| Compound | Case | Theory | Remark | Result |
|---|---|---|---|---|
| α-cristobalite SiO2(101) with a single-silanol density of 4.9 nm⁻² | reaction Zn-O-H* + GaMe3 → Zn-O-GaMe2* + CH4 (next cycle's ligand exchange; following O-H* + ZnMe2 → O-ZnMe* + CH4 and then O-ZnMe* + H2O → O-Zn(OH)* + CH4; the grafted Zn is bonded to one O and one OH of the surface), A_cell = 1.63 nm² | HSE06-D3(BJ)//r²SCAN+rVV10 | not checked against measurements | reactant adsorption energy (negative if bound) -1.10 eV; E_rxn (non-interacting reactants to non-interacting products) -1.24 eV; energy of the adsorbed products relative to the separated reactants, prior to desorption -1.34 eV; desorption energy E_des of the gaseous product 0.10 eV |
| amorphous Si2N2O with 1.7 NH2, 3.4 OH and 3.4 NH per nm² | etch step (*N)(*O)2SiF + HF(g) → (*O)2SiF2 + *NH (HF breaking the Si-N back bond), at the Si that starts bonded to F at 1.59, O at 1.62, O at 1.62 and N at 1.70 Å, whose 1.70 Å bond breaks, 1.18 nm² cell | r²SCAN+rVV10 | not checked against measurements; one patch of a glass that a learned potential made; one site of one small amorphous model; the surface is metastable, as it has a lower form | reactant adsorption energy (negative if bound) -0.83 eV |